First-principles data

- InGaZnO4 (amorphous, quench rate = 3 K/ps), In atom (neighbours O at 2.05, 2.09, 2.18, 2.21 and 2.30 Å; nearest metal In at 3.32 Å; 5.6 Å from the defect) at an O vacancy (charge +1; the missing O was bonded to 2 In and 1 Zn; nearest metals In at 2.0 Å, In at 2.1 Å, Zn at 2.1 Å, Ga at 2.9 Å and Zn at 3.4 Å): HSE06 on r2SCAN geometries (remark: not checked against measurements; a learned potential made the glass; this method's Ga and In couplings were 30 to 70% too small in two measured radicals; the isotropic part lacks core polarization; this form is never the stable one in HSE06) isotropic ¹¹⁵In hyperfine coupling 132 MHz, principal ¹¹⁵In hyperfine value (smallest in size) 128 MHz, principal ¹¹⁵In hyperfine value (middle in size) 129 MHz, principal ¹¹⁵In hyperfine value (largest in size) 138 MHz
- CH3C(O)CC(CH3)O* + H* formation from acetylacetonate (acac*) on Al/Rh-terminated RhAl(110), acac: acetylacetonate: harmonic transition-state theory on rev-vdW-DF2 (remark: this method missed its lab check on barriers) log10 of the forward rate constant in s⁻¹ (200 °C) 10.0, log10 of the forward rate constant in s⁻¹ (300 °C) 10.7, log10 of the forward rate constant in s⁻¹ (400 °C) 11.2, log10 of the backward rate constant in s⁻¹ (300 °C, per site at unit coverages) 7.2
- gas-phase dissociation SiCpCl → SiCl + Cp: PBE0-D3(BJ)//ωB97X-D3(BJ) (remark: not checked against measurements) bond dissociation energy at 0 K 3.19 eV
- TiBr4* + AlH3* → AlH3Br* + TiBr3* on Al3Ti(110) (Al termination): r2SCAN+rVV10//rev-vdW-DF2 (remark: this method puts whole depositions too far uphill; may include the slab's own magnetism; the program warned about an electronic state) reaction energy (each species adsorbed separately) 0.01 eV
- polar orthorhombic (Pca21) HfO2 with Si on 6.25% of the cation sites, (111) film at 0% biaxial strain, one quasi-random Hf30Si2O64 cell, lowest unconstrained path found for polarization reversal in 32 formula units: r2SCAN+rVV10 volume per cation site (at the transition state) 33.22 Å³, computed band gap (at the transition state) 4.80 eV
- SiH4* + Cl* → SiH3* + HCl* over the Ni-terminated δ-Ni2Si (100) surface (cell axes b < a < c): rev-vdW-DF2 (remark: this method missed its lab check) activation barrier from the separately adsorbed reactants 1.02 eV
- Ta at the Σ5 (210)[001] symmetric tilt grain boundary in fcc Rh, replacing Rh, 6.19 solute atoms per nm²: r2SCAN + Landauer transport (remark: this method missed its lab check on pure metals' clean boundaries; may not be converged) specific resistance added to the clean boundary's 0.517 fΩ m², specific resistance 0.826 fΩ m², mean electron reflection probability 66.1 %, Landauer conductance per area 0.7997 ×10¹⁵ S/m²
- m-zirconia, nitrogen–hydrogen defect pair (N_O–H_i), charge -1, spin 1/2, on the O site with 3 Zr at a mean 2.09 Å, about C1 symmetry, nucleus: Zr with 6 O at 2.13 to 2.28 Å, 1 N at 2.17 Å and 1 H at 2.41 Å, with the most spin: r2SCAN on HSE06 geometries (remark: hardly checked against measurements for such a metal; this charge is never the stable one; much of the isotropic part may be the PAW potential's error; the isotropic part is numerically unsure by about 3 MHz; the orbital term is left out, and may be large; the isotropic part lacks core polarization; in a test radical the isotropic part was over 25% off the all-electron value) isotropic ⁹¹Zr hyperfine coupling a 40.5 MHz
- cubic iridium [Fm-3m], Ti_Ir + C_i defect complex, supercell of 108 sites, pair distance 3.39 Å, 3 shared host neighbours, C with 6 neighbouring Ir: DFT-r2SCAN shortest C-Ir distance 2.03 Å
- amorphous Si3N4 with 4.3 NH2 and 4.3 NH per nm², reaction C2H3O2* + H* → CH4 + CO2* at a full inhibitor layer of acetic acid (bound by AcOH + NH2* → C2H3O2* + NH3; 4.3 per nm²), 1.16 nm² cell: ωB97M-V//r2SCAN+rVV10 (remark: r2SCAN+rVV10 missed its lab check on layers' densities and losses; its edge-sharing tetrahedra may be unusually reactive; one patch of a glass that a learned potential made; the slab has a lower form) activation barrier 4.15 eV, reaction energy (to the adsorbed products) 0.36 eV, reaction energy (to the separated products) 0.49 eV, desorption energy of the gaseous product 0.13 eV
- H elimination from cyclo[CH(SiH)CHCHCHCH]* to give cyclo[CH(Si)CHCHCHCH]* + H* on the Si-terminated (011) face of RhSi in the MnP structure (b < a < c): harmonic transition-state theory on optB88-vdW//rev-vdW-DF2 (remark: the same calculation in rev-vdW-DF2 missed its lab check on barriers) log10 of the forward rate constant in s⁻¹ (200 °C) 8.8, log10 of the forward rate constant in s⁻¹ (300 °C) 9.6, log10 of the forward rate constant in s⁻¹ (400 °C) 10.2, log10 of the backward rate constant in s⁻¹ (300 °C, per site at unit coverages) 11.7
- zinc-blende Ge0.5Si0.5, substitutional zirconium impurity at the germanium site (Zr_Ge), modeled as ordered, 1 x 10^20 uncharged defects per cm^3, with off-centering of the zirconium atom: r2SCAN + T-matrix and Boltzmann transport (remark: this method missed its lab check; the real, disordered material conducts heat much less well) lattice thermal conductivity at 300 K (with only the defect's mass change) 115 W/(m K), lattice thermal conductivity at 300 K (with only the defect's force-constant change) 44.2 W/(m K)
- dissociative attachment process e + InH3(PH3) → H + InH2(PH3)⁻ in the gas phase: CCSD(T)//ωB97X-D3(BJ) (remark: not checked against measurements) thermochemical threshold energy at 0 K 1.86 eV
- amorphous In2O3, reaction In-O + HF → In-F + H-O of one molecule with one In-O bond, at one 2.24 Å bond picked for a low transition state, with the attacked In bonded to 5 O, and the leaving O to 4 In at angles of 97°, 101° and 135° to the bond: rev-vdW-DF2 on r2SCAN+rVV10 geometries (remark: the same calculation in r2SCAN+rVV10 missed its lab check on reaction energies; a learned potential made the glass; other bonds change too; the search is unsure in glasses with a metal; the molecule falls apart with no barrier) reaction energy (from the free gas and the empty glass, negative if favourable) -0.33 eV
- amorphous phase of Hf2Si2O5N2, reaction Hf-N + H2O → Hf-OH + H-N of one molecule with one Hf-N bond, at one 2.08 Å bond picked for a low transition state and for a low product, with the attacked Hf bonded to 3 N and 2 O, and the leaving N to 1 Si and 2 Hf at angles of 97° and 117° to the bond: PBE0-D3(BJ) on r2SCAN+rVV10 geometries (remark: barely checked against measurements; a learned potential made the glass; other bonds change too; probably about 0.2 eV too low, to judge by coupled cluster on molecules; the search is unsure in glasses with a metal; includes the molecule's move from another atom, where it may react more easily; the attacked bond doesn't fully break) activation barrier (from the molecule's lowest state beside the bond) 0.19 eV
- silicon, tin–iron defect pair (Sn_Si–Fe_i), charge +1, spin 3/2, about C2v symmetry, nucleus: Si with 4 Si at 2.35 to 2.36 Å, 4.55 Å from the atom with the most spin, mean of 2 alike: DFT-HSE06 (remark: the isotropic part lacks core polarization) principal ²⁹Si hyperfine value (smallest in size) -2.48 MHz, principal ²⁹Si hyperfine value (middle in size) -2.58 MHz, principal ²⁹Si hyperfine value (largest in size) -3.60 MHz